{"formula": "Ga,P co-doped antipolar orthorhombic Pbca HfO2 with 9.38% Ga and 9.38% P on the cation sites", "case": "stress-free, one quasi-random Hf26Ga3P3O64 cell", "xc": "LDA", "remark": "not checked against measurements", "minimum pseudocubic lattice parameter [Å]": 4.910, "intermediate axis length of the pseudocubic unit cell [Å]": 5.044, "longest pseudocubic lattice constant [Å]": 5.142}
{"formula": "antipolar orthorhombic Pbca HfO2 with an yttrium cation fraction of 12.5% and a compensating oxygen-vacancy concentration of 3.12% of O sites", "case": "clamped to the polar phase's (111) plane at +2% biaxial strain, in its own lowest orientation, one quasi-random Hf28Y4O62 cell", "xc": "r2SCAN+rVV10", "remark": "not checked against measurements", "minimum pseudocubic lattice parameter [Å]": 5.090, "intermediate axis length of the pseudocubic unit cell [Å]": 5.149, "longest pseudocubic lattice constant [Å]": 5.258}
{"formula": "polar o-phase of Hf0.5Zr0.5O2 (Pca2₁)", "case": "clamped to the polar phase's (011) plane at +2% biaxial strain, in its own lowest orientation, one quasi-random Hf16Zr16O64 cell", "xc": "r2SCAN", "remark": "not checked against measurements", "minimum pseudocubic lattice parameter [Å]": 5.058, "intermediate axis length of the pseudocubic unit cell [Å]": 5.099, "longest pseudocubic lattice constant [Å]": 5.372}